| crystal | system | functional | remark | minimum Cl-Ta distance between adsorbate Cl and surface Ta [Å] |
|---|---|---|---|---|
| HCl adsorbed on bare cubic TaN(100), distorted | coverage 0.65 per nm², reacted: split into Cl (on Ta) and H (on Ta), 1 Cl-H bond opened | vdW-DF2 | the thin slab distorts; the surface is metastable, as it has a lower form | 2.43 |